| formula | system | functional | remark | NQCC C_Q for ¹⁷O [MHz] |
|---|---|---|---|---|
| InGaZnO$_4$ (amorphous, low density, 4.75 g/cm³) | O atom (bonded to 2 Ga and 1 Zn at 1.82 to 2.00 Å), defect-free, quenched sample 8 | HSE06 on r2SCAN geometries | such values missed their lab check; a learned potential made the glass | 5.12 |